the reaction SiF* → F* + Si* on Ni/Si-terminated NiSi(010) (axes b < a < c) / rev-vdW-DF2 (remark: not checked against measurements) / reaction energy (each species adsorbed separately) 0.03 eV
the reaction SiN* → N* + Si* on Al/Ir-terminated IrAl(110) / r2SCAN+rVV10//rev-vdW-DF2 (remark: not checked against measurements) / reaction energy (each species adsorbed separately) 0.09 eV
the reaction RuOF* → RuF* + O* on Ru(0001) precovered with 5.9 N per nm², 1.02 nm² cell / rev-vdW-DF2 (remark: this method puts whole depositions too far uphill) / reaction energy (each species adsorbed separately) -0.51 eV
reaction Al(N(CH3)2)(C2H5)2* → Al(N(CH3)2)(C2H5)* + C2H5* on Al/Sc-terminated Al3Sc(111) / rev-vdW-DF2 (remark: this method puts whole depositions too far uphill) / reaction energy (each species adsorbed separately) -0.15 eV
the reaction Al(CH3)3Br* + MoO2Br* → Al(CH3)2Br* + MoO2(CH3)Br* on Mo(111) / rev-vdW-DF2 (remark: this method puts whole depositions too far uphill) / reaction energy (each species adsorbed separately) -1.45 eV
clean W(110) surface, reaction Mo(PhEt)2 → C16H19Mo* + H* (by C-H scission; Mo(PhEt)2 = bis(ethylbenzene)molybdenum) at a full inhibitor layer of butanethiol (bound by BuSH → C4H9* + S* + ½ H2; 2.7 per nm²), cell footprint 1.48 nm² / r2SCAN+rVV10 (remark: not checked against measurements; a structure isn't fully relaxed; the inhibitors move aside, over an unknown barrier) / reaction energy (from the separated reactants to the adsorbed products) -0.29 eV
NH3* + Cl* -> NH2* + HCl* step on the Si-terminated NiSi2(111) slab / r2SCAN+rVV10//rev-vdW-DF2 (remark: not checked against measurements) / reaction energy (each species adsorbed separately) 1.26 eV
Cu2O(100) surface bearing 5.6 bridging OH groups per nm², representing the native oxide of copper, reaction Hf(NMe2)4 → Hf(NMe2)3* + NMe2* (Hf(NMe2)4 = tetrakis(dimethylamido)hafnium) at a full inhibitor layer of acetic acid (bound by AcOH + OH* → C2H3O2* + H2O; 5.6 per nm²), cell footprint 1.43 nm² / rev-vdW-DF2//r2SCAN+rVV10 (remark: not checked against measurements; a surface atom is drawn up, over an unknown barrier; in the adsorbed product the ligand only bridges to the surface) / reaction energy (from the separated reactants to the adsorbed products) 1.73 eV